DFT results

TeSeO4 [Ima2], Al on the Te site (AlTe) by the study of a defect (r2SCAN, against HSE06's band edges) -> defect formation energy E_f (E_F at midgap, most favorable chemical potentials) 0.62 eV, defect formation energy at mid-gap on the lowest-energy site under the most favorable growth conditions 0.62 eV
TiPtSr2O6 [I4/m], interstitial Zn atom (Zn_i) by the study of a defect (r2SCAN, against HSE06's band edges) -> defect formation energy E_f (E_F at midgap, most favorable chemical potentials) 5.21 eV, energy to form the interstitial from its elemental reservoir at a mid-gap Fermi level 2.46 eV
Mo4Sr5Ba7N16 [P21], Sb on the Mo site (SbMo) by the study of a defect (r2SCAN, against HSE06's band edges) -> defect formation energy E_f (E_F at midgap, most favorable chemical potentials) 4.36 eV
Al4C2SeS [I-4], Ag on the Al site (AgAl) by the study of a defect (r2SCAN, against HSE06's band edges) -> defect formation energy E_f (E_F at midgap, most favorable chemical potentials) 3.90 eV
SiSe2 [Ibam], V on Si's site by the study of a defect (r2SCAN+rVV10, against HSE06's band edges) -> defect formation energy E_f (E_F at midgap, most favorable chemical potentials) 0.77 eV
10H-SiC [P3m1], interstitial Na atom (Na_i) by the study of a defect (r2SCAN, against HSE06's band edges) -> defect formation energy E_f (E_F at midgap, most favorable chemical potentials) 5.28 eV, energy to form the interstitial from its elemental reservoir at a mid-gap Fermi level 5.28 eV
WZ InP, interstitial Cd atom (Cd_i) by the study of a defect (r2SCAN+rVV10, against HSE06's band edges) -> defect formation energy E_f (E_F at midgap, most favorable chemical potentials) 2.11 eV, energy to form the interstitial from its elemental reservoir at a mid-gap Fermi level 2.11 eV
Cd2SnSiP4 [I-4], Ga on Sn's site by the study of a defect (r2SCAN, against HSE06's band edges) -> defect formation energy E_f (E_F at midgap, most favorable chemical potentials) 0.17 eV, defect formation energy at mid-gap on the lowest-energy site under the most favorable growth conditions 0.17 eV
ZrSnO3 [R-3], interstitial H by the study of a defect (r2SCAN+rVV10, against HSE06's band edges) -> defect formation energy E_f (E_F at midgap, most favorable chemical potentials) 1.42 eV
β-ZnP2 [P21/c], Si on P's site by the study of a defect (r2SCAN, against HSE06's band edges) -> defect formation energy E_f (E_F at midgap, most favorable chemical potentials) 1.28 eV
Al2GeTe [I-42d], Hg on Al's site by the study of a defect (r2SCAN+rVV10, against HSE06's band edges, with one trapped carrier's self-interaction removed) -> defect formation energy E_f (E_F at midgap, most favorable chemical potentials) 0.83 eV
W4Sr7O19 [C2/m], interstitial Na atom (Na_i) by the study of a defect (r2SCAN, against HSE06's band edges, with one trapped carrier's self-interaction removed) -> defect formation energy E_f (E_F at midgap, most favorable chemical potentials) 1.16 eV, energy to form the interstitial from its elemental reservoir at a mid-gap Fermi level 0.26 eV